DFT results

[r2SCAN on HSE06 geometries] aluminium nitride (AlN), O_N-Hf_Al pair, charge +1, spin 1/2, about C1 symmetry, nucleus: N with 4 Al at 1.88 to 1.89 Å, 3.55 Å from the atom with the most spin: ¹⁴N NQCC = 0.22 MHz, net unpaired spin inside the atomic Voronoi polyhedron = 0.063 electrons
[r2SCAN on HSE06 geometries] c-boron nitride, H_i-V_B pair, charge +1, spin 3/2, about C3v symmetry, nucleus: N with 1 H at 1.03 Å and 3 B at 1.56 Å, 2.78 Å from the atom with the most spin (remark: a state with opposed spins is lower; not HSE06's ground state): ¹⁴N NQCC = 1.37 MHz, net unpaired spin inside the atomic Voronoi polyhedron = 0.055 electrons